Calculated properties

- Y4B3C4 (P-1): r2SCAN+rVV10 total magnetic moment per atom 0.00 Bohr magnetons per atom
- CuSnO3 (Cc, No. 9): r2SCAN+U total magnetic moment per atom 0.00 Bohr magnetons per atom
- Zr2Nb5WFe11 (P-6m2, No. 187): DFT-r2SCAN (remark: the magnetic order is undecided) total magnetic moment per atom 1.17 Bohr magnetons per atom
- Cr3Ni3Pd (P4/mmm, No. 123): DFT-r2SCAN total magnetic moment per atom 0.14 Bohr magnetons per atom
- PdIn2SiSe6 (I4_1/amd, No. 141): r2SCAN+rVV10 total magnetic moment per atom 0.00 Bohr magnetons per atom
- BaNi2Ge (Pmmn, No. 59): DFT-r2SCAN total magnetic moment per atom 0.00 Bohr magnetons per atom
- Ba2SrFeN3 (P2_1/m, No. 11): DFT-r2SCAN total magnetic moment per atom 0.00 Bohr magnetons per atom
- CaV4CoInSi (Cmcm, No. 63): DFT-r2SCAN total magnetic moment per atom 0.04 Bohr magnetons per atom